Calculated properties

Crystal, Space group, Method, Result, experiment
β-Na₂S₂, P6₃/mmc, r2SCAN+rVV10, crystallographic density Dx 2.12 g/cm3; ΔE vs. competing phases -14 meV atom⁻¹; cohesion energy 3.12 eV/atom, "density = 2.05 g/cm³ (β, Li2O2 type)"
hexagonal Fe₁₂Ce₂P₇, P6̄, r²SCAN, crystallographic density Dx 7.40 g/cm3; ΔE vs. competing phases 38 meV atom⁻¹; cohesion energy 4.71 eV/atom; Fermi-level density of states 0.25 per eV per atom, -
tolovkite (IrSbS), P213, r²SCAN, crystallographic density Dx 10.26 g/cm3; ΔE vs. competing phases -109 meV atom⁻¹; cohesion energy 4.77 eV/atom, "density = 10.5 g/cm³ (tolovkite, calculated from X-ray cell)"
monoclinic Fe₂CrAs₆, P2/m, r²SCAN, crystallographic density Dx 7.06 g/cm3; ΔE vs. competing phases 20 meV atom⁻¹; cohesion energy 3.50 eV/atom; Fermi-level density of states 0.27 per eV per atom, -
Zr5CSb3, P63/mcm, r²SCAN, crystallographic density Dx 7.70 g/cm3; ΔE vs. competing phases -11 meV atom⁻¹; cohesion energy 5.74 eV/atom; Fermi-level density of states 0.69 per eV per atom, -
monoclinic Zn₃K₂S₄, P2/c, r²SCAN, crystallographic density Dx 3.25 g/cm3; ΔE vs. competing phases -3 meV atom⁻¹; cohesion energy 3.13 eV/atom, -
rhombohedral Eu₂AsI, R3̄m, r²SCAN, crystallographic density Dx 6.30 g/cm3; ΔE vs. competing phases -50 meV atom⁻¹; cohesion energy 3.79 eV/atom, -
rhombohedral TaInMg₂O₆, R3, r²SCAN, crystallographic density Dx 6.53 g/cm3; ΔE vs. competing phases 21 meV atom⁻¹; cohesion energy 5.85 eV/atom, -
CuNbO3, C2/m, r²SCAN, crystallographic density Dx 4.93 g/cm3; ΔE vs. competing phases 32 meV atom⁻¹; cohesion energy 5.91 eV/atom, -
tetragonal BeMgSi₂P₄, I4̄, r²SCAN, crystallographic density Dx 2.36 g/cm3; ΔE vs. competing phases 54 meV atom⁻¹; cohesion energy 3.98 eV/atom, -
L12 Pt₃Cr, Pm3̄m, r2SCAN+rVV10, crystallographic density Dx 18.11 g/cm3; ΔE vs. competing phases -8 meV atom⁻¹; cohesion energy 5.86 eV/atom; Fermi-level density of states 1.34 per eV per atom, -
monoclinic Cd₂K₃SbO₆, C2/m, r²SCAN, crystallographic density Dx 5.28 g/cm3; ΔE vs. competing phases -38 meV atom⁻¹; cohesion energy 3.62 eV/atom, -
tetragonal In₄SbTe₃, I4/mmm, r²SCAN, crystallographic density Dx 6.77 g/cm3; ΔE vs. competing phases 84 meV atom⁻¹; Fermi-level density of states 0.34 per eV per atom, -
orthorhombic Zn₈Sr₃, Immm, r²SCAN, crystallographic density Dx 5.20 g/cm3; ΔE vs. competing phases 6 meV atom⁻¹; cohesion energy 1.80 eV/atom; Fermi-level density of states 0.61 per eV per atom, -
LaYO2(O2), Cm, r²SCAN, crystallographic density Dx 5.71 g/cm3; ΔE vs. competing phases 28 meV atom⁻¹; cohesion energy 6.39 eV/atom, -
rhombohedral InCdSbS, R3m, r2SCAN+rVV10, crystallographic density Dx 5.28 g/cm3; ΔE vs. competing phases 70 meV atom⁻¹; cohesion energy 2.89 eV/atom; Fermi-level density of states 0.01 per eV per atom, -